DFT results

[DFT (LDA)] rhombohedral ordered Sn₀.₂₅Ge₀.₇₅ (space group R3m), neutral Sn antisite on the Ge site (site 6 of 6), supercell of 32 atoms: near-Fermi-level density of states (DOS, window half-width ≈ 0.4 eV) = 0.084 states/eV per atom
[HISS] (112̄0) hexagonal LaScO₃ surface (space group P6̄m2), 17.8 Å thin film: electron affinity (EA) = 3.89 eV
[LAK] HfZr4Al (space group Amm2) (remark: doubtful: it includes the strain energy of another functional's geometry): mixing enthalpy with respect to P6̄2m Hf₅Al and P6̄2m Zr₅Al = 1.477 meV atom⁻¹
[DFT (r2SCAN)] rhombohedral Pt₅Cu₃ (space group R3̄m), neutral missing Cu atom, supercell of 32 atoms: mean outward relaxation of the nearest neighbours around the defect = -0.020 Å, maximum host-atom displacement Δr_max = 0.026 Å
[DFT (PBEsol)] Cu3Au-type Pt₃Sn: near-Fermi-level density of states (DOS, window half-width ≈ 0.4 eV) = 0.342 states/eV per atom
[DFT (PBEsol)] monoclinic TlAuI₆ (space group C2/m): B0 = 11 GPa
[hybrid DFT (HSE06)] (100) monoclinic Ta₃W₂Mo surface (space group P2/m), 8.4 Å thin film: calculated energy gap = 0.00 eV
[PBEsol+DMFT] (112̄0) hexagonal Co₂Ni₂InSb surface (space group P6̄m2), 4.2 Å thin film (remark: not the ground state): largest paramagnetic-state d-shell local moment at long times = 0.941 Bohr magnetons, maximum equal-time d-shell moment = 1.608 Bohr magnetons, mass enhancement m*/m = 2.594
[DFT (LDA)] α-quartz SiO₂, Sb on the Si site, x_Sb = 16.7%: net spin magnetization integrated over the cell = 1 Bohr magnetons, maximum atom-resolved spin moment = 0.189 Bohr magnetons
[DFT (r2SCAN)] cubic ThOs₂ (space group Fd3̄m), Y on the Th site, x_Y = 12.5%: lattice constant a = 7.679 Å, average distance from the dopant site to its 16 nearest neighbors = 3.194 Å, relative change in volume per atom = -0.583 %
[hybrid DFT (HSE06)] (101̄0) trigonal Fe₇Co₂ surface (space group P3̄m1), 10.3 Å thin film: calculated energy gap = 0.00 eV
[DFT (LDA)] trigonal Al₂Se₃ (space group P3m1): E_form = -0.84 eV per atom; vs measured: Al2Se3 (phase not stated): formation enthalpy = -135 kcal/mol, or -1.17 eV/atom (298 K)
[hybrid DFT (HSE06)] monoclinic ordered Sc₀.₃₇₅In₀.₃₇₅Al₀.₂₅N (space group C2), Hf on the Sc site (site 3 of 3), 1-in-6 replacement: calculated largest Eg near the Fermi energy = 2.987 eV, calculated HOMO-LUMO energy gap ΔEHL = 0.000 eV
[hybrid DFT (HSE06)] orthorhombic NbRhAs₂ (space group Pnma): calculated energy gap = 0.00 eV
[hybrid DFT (HSE06)] Nb3B2 (space group P4/mbm), Mn substituting for Nb (12-fold site), 2.78% Mn: near-Fermi-level density of states (DOS, window half-width ≈ 0.4 eV) = 0.238 states/eV per atom
[r2SCAN+rVV10] rhombohedral CaBi₂RuO₆ (space group R3): near-Fermi-level density of states (DOS, window half-width ≈ 0.4 eV) = 0.291 states/eV per atom, electron spin polarization in an energy window around EF = -98.77 %, maximum atom-resolved spin moment = 1.229 Bohr magnetons
[mTASK] monoclinic ordered Hf₀.₇₅Zr₀.₂₅S₀.₅Se₁.₅ (space group Pm), isolated sheet, 1-layer slab: ionisation energy = 6.08 eV
[DFT (r2SCAN)] monoclinic InGa₅AlSb₇ (space group Cm), neutral missing Sb atom (site 4 of 7), supercell of 28 atoms: mean outward relaxation of the nearest neighbours around the defect = -0.184 Å, maximum host-atom displacement Δr_max = 0.724 Å
[DFT (PBEsol)] CePt2 (space group Fd-3m), La substituting for Ce, 25% La: lattice constant a = 7.680 Å, average distance from the dopant site to its 16 nearest neighbors = 3.231 Å, relative change in volume per atom = 1.001 %
[DFT (LDA)] monoclinic HfSnS₂Se₂ (space group C2/m), In on the Sn site (next to 4 S and 2 Se), 1-in-4 replacement (remark: doubtful: the moment doesn't fit the electron count, so bands are partly filled on this k-mesh): net spin magnetization integrated over the cell = 0.821 Bohr magnetons, maximum atom-resolved spin moment = 0.177 Bohr magnetons
[hybrid DFT (HSE06)] (110) cubic MgCuP surface (space group F4̄3m), 8.2 Å thin film: calculated energy gap = 1.15 eV
[DFT (r2SCAN)] (112̄0) rhombohedral Zr₆AlO surface (space group R3̄), 12.5 Å thin film: surface energy γ = 2.04 J m-2
[HSEsol] BeZnS₂, film, in (010) orientation,, approximately 12 Å in thickness, {10-10}-oriented in the parent hexagonal frame, tellurium in place of the outermost sulfur: electron affinity (EA) = 2.69 eV
[r2SCAN+rVV10] monoclinic ordered Sb₂Se₀.₅Te₂.₅ (space group P2/m), isolated sheet, number of layers: 2: electron affinity (EA) = 4.36 eV